Formula, Space group, Case, Theory, Remark, Average electron effective mass [m_0], measured
InGaAl8As4P6, Pm, -, GGA-PBEsol, doubtful, 0.34, -
NaCsTeSe, No. 156, -, sX-LDA, -, 0.35, -
cubic CaSiO3 perovskite, -, at 6 GPa, GGA-PBEsol, -, 0.40, -
C2H6Zn, No. 14, at 3 GPa, HSE06+D3, -, 1.63, -
CH3N3O2S, No. 2, -, r2SCAN+rVV10, -, 4.56, -
CH2ClI, No. 33, +0.5% biaxial strain in the (001) plane, LDA, -, 1.63, -
BiInS, No. 12, -, LDA, -, 0.10, -
BaSr4O5, C2/m, -, r²SCAN, doubtful, 0.52, -
Ca5MgTe5S, Cm, +1.5% biaxial strain in the (100) plane, AM05, doubtful, 0.39, -
PtSrF6, No. 225, "+4.5% biaxial strain in the (001) plane, other dimensions held", r²SCAN, doubtful, 1.93, -
AuLaCa2Se4, No. 65, -, HSE, -, 0.24, -
InGaSTe, R3m, -, rev-vdW-DF2, -, 0.10, -
VNbLi2S4, No. 187, -, r²SCAN, doubtful: the gap is so narrow that the bands may be inverted, 0.86, -
Ga2SnSi3O11, P1, on the lattice of Al2SnSi3O11, r2SCAN+D3(BJ), -, 0.59, -
PO2, No. 14, -, r2SCAN+rVV10, -, 0.92, -
Cd2Pb3S5, No. 139, -, r2SCAN+rVV10, -, 0.26, -
GeBiSbS4, -, sheet, optB88-vdW, -, 0.17, -
ScSiGeTaO8, No. 119, +0.8% biaxial strain in the (001) plane, GGA-PBEsol, -, 1.92, -
B4P3As, No. 156, -, GLLB-SC, doubtful, 0.32, -
Ga3AlPAs3, Pmm2, -, GGA-PBEsol, -, 0.07, -
InS, No. 58, "+1.5% uniaxial strain along [001], other dimensions held", PBEsol+D3(BJ), "doubtful: a control may not isolate what it is meant to, or may not be quite as described", 0.37, "unstrained InS (orthorhombic, Pnnm): electron mass = 0.4 m_e"
chalcopyrite MgGeAs2, -, at 0.5 GPa, GLLB-SC, -, 0.11, -
Hf2N2Se, P63/mmc, -0.8% biaxial strain in the (0001) plane, GGA-PBEsol, -, 0.41, -
ZrHf2Sr2O8, No. 12, -, GGA-PBEsol, -, 1.14, -